First-principles data

Crystal  Space group  System  Method  Remark  Result  measured
ordered W0.875Mo0.125  P-4m2  ε_[110] = +2%, uniaxial  TPSS  doubtful  average DOS within approximately ±0.2 eV of the Fermi level 0.396 states/eV per atom  -
ZrNbN2  P-3m1  -  PET-MAD-S 1.6 (machine-learned potential)  -  mean atomic volume 11.5 A^3/atom  -
Sr3Co6Ge4P2  Immm  -  DFT (PBE)  -  unit-cell parameter a 3.967 Å; unit-cell edge length b 10.91 Å; lattice parameter c 11.99 Å  -
CdSnO3  C2/m  biaxial ε∥ = +1%, (001) plane  DFT-LDA  -  unit-cell parameter a 14.06 Å; unit-cell edge length b 3.292 Å; lattice parameter c 6.088 Å; mass per unit volume 6.823 g/cm³; mean distance to the closest neighbouring atom 2.039 Å; shortest O–neighbor distance in the first coordination shell 1.965 Å  unstrained CdSnO3 (perovskite type, Pnma): density 7.615 g/cm³ (X-ray cell volume)
3R-WS2  -  biaxial ε∥ = -2.25%, (0001) plane  PBE+D3(BJ)  -  perpendicular strain ε⊥ along the (0001) normal 1.142 %  -
FeAuSi2  Pmn21  -  PET-OMat-S (machine-learned potential)  -  mean atomic volume 14.3 A^3/atom  -
ordered Hf0.5Zr0.5N  P3m1  -  DFT-LDA  -  average DOS within approximately ±0.4 eV of the Fermi level 0.256 states/eV per atom  -
Cd3InAlO6  R3m  at 10 GPa  r2SCAN meta-GGA  -  calculated energy gap 0.52 eV  -
IrRhCo8  P3m1  -0.75% biaxial strain in the (0001) plane  MACE-MPA-0 (machine-learned potential)  -  mean atomic volume 11.8 A^3/atom  -
MoReSe3Te  P3m1  at 6 GPa  DFT-LDA  -  net magnetic moment μ 0.00 μ_B/atom  -
cubic perovskite ScLaO3  -  -  SevenNet-0 (machine-learned potential)  -  polycrystalline longitudinal sound velocity 6.966 km s⁻¹; transverse wave speed cT in a polycrystalline solid 3.879 km s⁻¹; Debye temperature from elastic constants 539.4 K  -
Zr2HfSnTe8  P2/m  -  DFT (PBEsol)  -  average DOS within approximately ±0.4 eV of the Fermi level 0.421 states/eV per atom  -
Be3ZnO3Se  Pm  ε_[100] = -0.75%, uniaxial  DFT (PBEsol)  -  first-shell Se bond distance (max.) 2.682 Å; average transverse strain 0.200 %  -
MgSnN2  P3m1  -  PBE+D3(BJ)  -  E_form -0.33 eV per atom  -
ordered NiSe0.5Te0.5  -  two-dimensional crystal  MACE-MPA-0 (machine-learned potential)  -  E_form -0.22 eV per atom  -
NbW3O8  P2/m  on the lattice of NbTi3O8  DFT (PBEsol)  -  average DOS within approximately ±0.4 eV of the Fermi level 0.546 states/eV per atom  -
Ge5Si  P-3m1  -3% biaxial strain in the (0001) plane, other dimensions held  DFT (PBEsol)  -  ΔE vs. the undeformed cell 25.10 meV/atom; average in-plane normal stress (+ tensile, − compressive) -6.352 GPa  -
Pb2GeSe3  P-3m1  biaxial ε∥ = -0.5%, (10-10) plane  DFT (PBE)  -  ΔE vs. the undeformed cell 0.402 meV/atom; average in-plane normal stress (+ tensile, − compressive) -0.466 GPa  -
Sr3VCrO6  C2/c  -  PBE+U  -  mean atomic volume 13.6 A^3/atom  -
LaAgO3  Pm-3m  at 10 GPa  r2SCAN meta-GGA  -  mean atomic volume 12.7 A^3/atom  -
SnSeClI  Cm  -  r2SCAN meta-GGA  -  average DOS within approximately ±0.4 eV of the Fermi level 0.208 states/eV per atom  -
HfNb2CN2  Imm2  ε_[010] = -1.2%, uniaxial  DFT (PBEsol)  -  first-shell C bond distance (max.) 2.208 Å; average transverse strain 0.248 %  -
Lu4Ti3O12  R-3  biaxial ε∥ = -2%, (0001) plane  PBE0  -  calculated energy gap 5.39 eV  -
ordered Sn0.25Ge0.75  P-3m1  biaxial ε∥ = +1.5%, (0001) plane  DFT (PBE)  -  ΔE vs. the undeformed cell 4.333 meV/atom; average in-plane normal stress (+ tensile, − compressive) 1.675 GPa  -
ScAlO3  R3c  -  PW91  doubtful: it includes the strain energy of another functional's geometry  E_form -3.29 eV per atom  -
HfMoO5  Pm  +0.75% biaxial strain in the (001) plane  DFT (PBEsol)  -  mean atomic volume 13.6 A^3/atom  -
ordered Si0.5Ge0.125Sn0.375  Cm  (001)-plane biaxial strain: -4.5%, cell clamped out of plane  SevenNet-0 (machine-learned potential)  doubtful: it relaxed to a cell whose proportions differ from the given one's by over 8%  ΔE vs. the undeformed cell 45.82 meV/atom; average in-plane normal stress (+ tensile, − compressive) -7.049 GPa  -
LaLuO3  P3m1  under uniaxial strain of +1.5% in the [11-20] direction, other dimensions fixed  DFT (PBEsol)  -  axial stress under uniaxial loading (tensile positive) 3.289 GPa  -
W3Ni  Pm-3m  -  PET-OMat-S (machine-learned potential)  -  bulk modulus B0 282 GPa  -
C54 TiSi2  Fddd  -1.5% biaxial strain in the (010) plane  SevenNet-l3i5 (machine-learned potential)  -  ΔE vs. the undeformed cell 7.412 meV/atom; average in-plane normal stress (+ tensile, − compressive) -5.774 GPa  -
ordered Hf0.625Zr0.375N  Cm  under uniaxial strain of -3% in the [010] direction, other dimensions fixed  DFT (PBEsol)  -  average DOS within approximately ±0.4 eV of the Fermi level 0.290 states/eV per atom; axial stress under uniaxial loading (tensile positive) -16.19 GPa  -
Ga4Al2P5As  Pmm2  at 1 GPa  DFT (PBEsol)  -  unit-cell parameter a 3.864 Å; unit-cell edge length b 3.865 Å; lattice parameter c 16.38 Å; mass per unit volume 3.820 g/cm³; mean distance to the closest neighbouring atom 2.360 Å; shortest Ga–neighbor distance in the first coordination shell 2.353 Å  -